Crystal	Symmetry	Functional	Result
AlGa2AgSr	I-4m2	r2SCAN meta-GGA	optical absorption per unit volume of a small spherical particle in water between 400 and 700 nm 14 μm²/μm³; optical absorption per unit volume of a small spherical particle in water between 700 and 1350 nm 8.6 μm²/μm³
Li2Ba6Pb3P12O40	P-1	r2SCAN shifted to the HSE06 gap	real part of the refractive index at 589 nm with the electric field 31° off the b axis 1.71; index of refraction at 589 nm for light polarized 37° from the c-axis 1.72; refractive index at 589 nm in a direction 45° from the a axis 1.73
Ga2Ag2Y5	Cmce	r2SCAN meta-GGA	Y 4d PDOS at E_F (states/eV/Y atom) 0.93; Ag 4d PDOS at E_F (states/eV/Ag atom) 0.049; Ga 4s PDOS at E_F (states/eV/Ga atom) 0.016; Ga 4p PDOS at E_F (states/eV/Ga atom) 0.36
CdSrAsI	R-3m	r2SCAN + spin-orbit coupling	valence-band spin splitting 0.00 meV; valence-band linear Rashba/Dresselhaus spin-splitting coefficient 0.00 eV Å; magnitude of the conduction-band spin splitting 0.00 meV; spin-splitting coefficient α_CB 0.00 eV Å
Sc3P2S	Immm	r2SCAN meta-GGA	real permittivity ε′ at 633 nm 7.4; imaginary part of the dielectric constant at a wavelength of 633 nm 6.8
Sn2AgPdBa	I-4m2	r2SCAN meta-GGA	real permittivity ε′ at 633 nm -2.2; imaginary part of the dielectric constant at a wavelength of 633 nm 11
SnPdSc	P-62m	r2SCAN meta-GGA	ε_2 at 3 eV excluding the intraband (Drude) term 16; ε_2 at 5 eV excluding the intraband (Drude) term 8.5
IrCoF6	R-3	r2SCAN+U	shear elastic modulus 25.7 GPa; modulus of elasticity 62.9 GPa; Poisson coefficient 0.22; density 6.09 g/cc; hydrostatic bulk modulus 35.4 GPa; universal elastic anisotropy (A_U) 3.1
RhBaSi	P4/nmm	r2SCAN+rVV10	E_coh 5.13 eV atom⁻¹; density 5.39 g/cc
monazite-type BiPO4	P21/c	r2SCAN meta-GGA	principal EFG component V_zz at the Bi site -6.41 ×10²¹ V/m²; (V_xx − V_yy)/V_zz at the Bi site 0.79; abs(C_Q) for Bi 65.4 MHz; max. NQR freq. (Bi) 10.3 MHz; principal EFG component V_zz at the P site 2.12 ×10²¹ V/m²; (V_xx − V_yy)/V_zz at the P site 0.79
NiCa2Si	R3m	HSE06 hybrid DFT	computed band gap E_g 0.0 eV
LaTl2RbCl6	R3	r2SCAN shifted to the HSE06 gap + spin-orbit coupling	n(0) 1.77; optical dielectric constant 3.13; refractive index at a wavelength of 589 nm 1.81; double refraction at long wavelengths 0.025; optical anisotropy Δn (589 nm) 0.028; Abbe number 29
TcHg2O2F4	C2/m	r2SCAN+rVV10	nearest-neighbour bond length d(Tc–O) 1.76 Å; nearest-neighbour bond length d(Tc–F) 1.92 Å; nearest-neighbour bond length d(Hg–O) 2.13 Å
ordered Zr0.25Ti0.75	Cmcm	r2SCAN meta-GGA	Zr 4d PDOS at E_F (states/eV/Zr atom) 0.57; Ti 3d PDOS at E_F (states/eV/Ti atom) 0.85
Ag4B9Se9	P-1	r2SCAN meta-GGA	m_h* at 15° from [11−1] 0.45 m₀; m_h* at 8° from [1−10] 0.93 m₀; m_h* at 8° from [111] 2.2 m₀
Zn3Pt2Pd	P4/mmm	r2SCAN meta-GGA	ε_2 at 0.5 eV excluding the intraband (Drude) term 21; ε_2 at 0.75 eV excluding the intraband (Drude) term 19; ε_2 at 1 eV excluding the intraband (Drude) term 12; ε_2 at 1.25 eV excluding the intraband (Drude) term 12; ε_2 at 1.5 eV excluding the intraband (Drude) term 12; ε_2 at 2 eV excluding the intraband (Drude) term 13
Y8IrIn3	P63mc	r2SCAN meta-GGA	cell volume per atom 28 Å³/atom
La2B3C2	Cmmm	r2SCAN meta-GGA	cell volume per atom 14 Å³/atom
SnUTl2Se4	P2/m	r2SCAN+rVV10	cell volume per atom 30 Å³/atom
CuPt2Mg3La3	P-62m	r2SCAN meta-GGA	density of states at the Fermi level with spin-orbit coupling 0.70 per eV per atom; cohesive energy E_c including the spin-orbit interaction 4.13 eV atom⁻¹
NpInLiBr6	P-31c	r2SCAN+rVV10 shifted to the HSE06 gap	index of refraction at 589 nm for light polarized perpendicular to the c-axis 1.65; refractive index along the c axis at 589 nm 1.52
Ti3CAsN	P-3m1	r2SCAN meta-GGA	reflectivity for light of wavelength 450 nm 50 %; reflectivity for light of wavelength 550 nm 52 %; reflectivity for light of wavelength 633 nm 57 %; reflectivity for light of wavelength 650 nm 57 %
YSc3Ni2	C2/m	r2SCAN meta-GGA	ε_2 at 0.5 eV excluding the intraband (Drude) term 59; ε_2 at 0.75 eV excluding the intraband (Drude) term 48; ε_2 at 1 eV excluding the intraband (Drude) term 41; ε_2 at 1.25 eV excluding the intraband (Drude) term 28; ε_2 at 1.5 eV excluding the intraband (Drude) term 19; ε_2 at 2 eV excluding the intraband (Drude) term 15
C7H13N3	P-1	r2SCAN+rVV10	C 2p orbital occupancy per atom 2.8; barycentre of the filled part of the C 2p band referenced to the valence band edge E_v -5.76 eV; H 1s orbital occupancy per atom 0.7; barycentre of the filled part of the H 1s band referenced to the valence band edge E_v -5.76 eV; N 2p orbital occupancy per atom 3.6; barycentre of the filled part of the N 2p band referenced to the valence band edge E_v -4.39 eV